Crystal & System & Theory & Remark & Result \\
\hline
vacuum-separated HfO$_{2}$ (101) slab containing 8 cation planes and constructed from the non-centrosymmetric orthorhombic structure (space group Pca2_1) & polar axis along c, 3 H$_{2}$O adsorbed on each surface per 36 Å² cell & PBEsol on r2SCAN+rVV10 geometries & not checked against measurements; includes the effect of the field from its faces' net charge; it may have no barrier to the lower form; only metastable & slab energy in excess of the bulk crystal and free H$_{2}$O at 0 K, divided by the total area of both surfaces 0.076 J/m²; energy with respect to the bulk monoclinic (P21/c) phase and isolated H$_{2}$O at 0 K 81.5 meV per cation \\
free-standing (112) slab of tetragonal (P42/nmc) Hf$_{0.5}$Zr$_{0.5}$O$_{2}$ with 8 cation layers & 3 O replaced (2 F for each) per 37 Å² surface cell per side, layer-by-layer Hf/Zr ordering, indices of the 3.6 × 3.6 × 5.2 Å bulk cell & LDA on r2SCAN+rVV10 geometries & not checked against measurements; the film left that phase as it relaxed, and what it became depends on the search & surface excess energy per unit area, averaged over the top and bottom surfaces and referenced to the crystal and free HF and H$_{2}$O at 0 K -1.184 J/m²; energy measured from bulk monoclinic (P21/c) and reservoirs of free HF and H$_{2}$O at 0 K -254.1 meV per cation; absolute vacuum-level difference between the two surfaces 0.01 eV \\
a free-standing (111) film of 5 cation layers cut from cubic P-43m ZrO2 & at -6% biaxial strain, bare, held to its symmetry & r2SCAN on r2SCAN+rVV10 geometries & not checked against measurements; includes the effect of the field from its faces' net charge; keeps its phase only while its symmetry is held & (E$_{slab}$ − N·E$_{bulk}$)/(2A), with E$_{bulk}$ at the same strain as the slab 0.712 J/m²; energy with respect to strain-free monoclinic bulk (P21/c) 468.7 meV per cation \\